First-principles data

When Al4 As1 Ga1 Sb4 (Cm, No. 8) is calculated with PBEsol, the E<sub>f</sub> is -0.2 eV per atom.
When SrScAgTe<sub>3</sub> (strontium scandium silver telluride) (C2/m, No. 12) is calculated with rSCAN (remark: doubtful: it includes the strain energy of another functional's geometry), the E<sub>f</sub> is -1.3 eV per atom.
We ran WC on Al6 As5 P1 (R3, No. 146) (remark: doubtful: it includes the strain energy of another functional's geometry) and found that its E<sub>f</sub> is -0.5 eV per atom.
When AgInSe<sub>2</sub> (silver indium selenide) (P1, No. 1) is calculated with PBEsol, the E<sub>f</sub> is -0.3 eV per atom. Experiment gives AgInSe2 (I-42d) a formation enthalpy of -241.8 kJ/mol.
We ran optPBE-vdW on NaLaIn2I6 (R3) and found that its E<sub>f</sub> is -1.4 eV per atom.
We ran SevenNet-l3i5 (machine-learned potential) on C1 In1 O1 Y1 (P6<sub>3</sub>mc, No. 186) and found that its E<sub>f</sub> is -1.2 eV per atom.
We ran RPA@r2SCAN on the Ta-Ni compound TaNi<sub>3</sub> (Pm-3m, No. 221) and found that its E<sub>f</sub> is -0.1 eV per atom.
When Sr2CuP2O8 (C2/m) is calculated with r²SCAN, the E<sub>f</sub> is -2.7 eV per atom.
We ran LDA on As1 In3 P2 (Immm, No. 71) (remark: doubtful: it includes the strain energy of another functional's geometry) and found that its E<sub>f</sub> is 0.0 eV per atom.
We ran r²SCAN on TaMoCo (I4mm) (remark: doubtful) and found that its E<sub>f</sub> is 0.1 eV per atom.
When SnTaSTe3 (P3m1) is calculated with RPA@r2SCAN, the E<sub>f</sub> is -0.3 eV per atom.
When As3 F3 In2 Sc2 (C2, No. 5) is calculated with r²SCAN, the E<sub>f</sub> is -1.9 eV per atom.
We ran MACE-MPA-0+D3(BJ) (machine-learned potential) on Ca<sub>2</sub>BiTaO<sub>6</sub> (calcium bismuth tantalum oxide) (Amm2, No. 38) and found that its E<sub>f</sub> is -2.6 eV per atom.
When Ba<sub>3</sub>HfSnO<sub>7</sub> (barium hafnium tin oxide) (I4mm, No. 107) is calculated with r²SCAN, the E<sub>f</sub> is -3.1 eV per atom.
We ran r²SCAN on CdSnHg4Zn2Te8 (Cm) and found that its E<sub>f</sub> is -0.3 eV per atom.
When HfIr<sub>2</sub>VO<sub>8</sub> (hafnium iridium vanadium oxide) (C222, No. 21) is calculated with PBEsol, the E<sub>f</sub> is -1.8 eV per atom.
When the Fe-Pt-Pd compound FePt<sub>2</sub>Pd (Pmmm, No. 47) is calculated with rVV10, the E<sub>f</sub> is -0.1 eV per atom.
When the Ta-Cr compound Ta<sub>2</sub>Cr (I4/mmm, No. 139) is calculated with HSE06, the E<sub>f</sub> is 0.3 eV per atom.
We ran OFR2 on Ni<sub>2</sub>Co<sub>3</sub>RuSi<sub>4</sub> (nickel cobalt ruthenium silicide) (Fmm2, No. 42) (remark: doubtful: it includes the strain energy of another functional's geometry) and found that its E<sub>f</sub> is -0.4 eV per atom.
We ran PET-MAD-S 1.6 (machine-learned potential) on the Pd-Au-Ag-Hg compound Pd<sub>2</sub>Au<sub>5</sub>AgHg (P-1, No. 2) (ordered P-1 structure with 0% unlike-atom pairs) and found that its E<sub>f</sub> is -0.1 eV per atom.
When the Nb-Fe-Cu compound Nb<sub>4</sub>FeCu<sub>3</sub> (P4/mmm, No. 123) is calculated with PBEsol, the E<sub>f</sub> is 0.1 eV per atom.
When the Zr-Ag-Ni-In compound Zr<sub>2</sub>AgNi<sub>3</sub>In<sub>2</sub> (P-4m2, No. 115) is calculated with r²SCAN, the E<sub>f</sub> is -0.3 eV per atom.
When Ba<sub>2</sub>CaNb<sub>3</sub>O<sub>9</sub> (barium calcium niobium oxide) (P-3m1, No. 164) is calculated with r²SCAN, the E<sub>f</sub> is -3.1 eV per atom.
We ran optB88-vdW on TaPt6Ga (P4/mmm) and found that its E<sub>f</sub> is -0.6 eV per atom.